Mg2Hg2ZnCd3S8 (space group Pm) was studied in GGA-PBEsol (remark: doubtful: it relaxed to a cell whose proportions differ from the given one's by over 8%), where its CBM effective mass equals 0.12 m_e.
Within rSCAN, F7 Ga1 Rb1 Sc1 (space group Amm2) is found to have a CBM effective mass of 0.65 m_e.
Within r²SCAN, La2Sc2O4SeS (space group Amm2) is found to have a CBM effective mass of 0.75 m_e.
Within r²SCAN, Ag2 Sn1 Te3 (space group Cmc21) (remark: doubtful: the gap is so narrow that the bands may be inverted) is found to have a CBM effective mass of 0.05 m_e.
Cl2 Nb1 Se2 (space group P-1) was studied in r2SCAN+D3(BJ)-ATM (remark: doubtful), where its CBM effective mass equals 1.26 m_e.
Au1 La1 O3 (space group P21/m) was studied in r²SCAN (remark: doubtful), where its CBM effective mass equals 2.08 m_e.
Cd2 Hg1 Te4 Zn1 (space group P-42m) was studied in r²SCAN, where its CBM effective mass equals 0.06 m_e.
Within r2SCAN+rVV10, SrNiO3 (strontium nickelate) (space group P63mc) is found to have a CBM effective mass of 1.42 m_e.